Calculated properties

| crystal | case | theory | remark | stable defect charge at E_F − E_V = 0, with E_V that of Si0.75Ge0.25 [e] | thermodynamically stable charge state at E_F = E_CBM in Si0.75Ge0.25 [e] |
|---|---|---|---|---|---|
| Si dangling bond (backed by three Si) with added S near the interface of SiO2 on Si0.75Ge0.25(001) strained to Si | 0.8 Å into the Si0.75Ge0.25 from interface 2 | HISS | one site in one model; shallow levels aren't counted; a lower structure may be missing; the passivant also bonds to other atoms; the defect moves or rebonds away from this site; a nearby site is lower | 1 | 0.00 |